{"formula": "Ti4O5", "sg": "I4/m", "xc": "r2SCAN+U", "density [g/cm³]": 4.74, "energy above competing phases [meV/atom]": 10}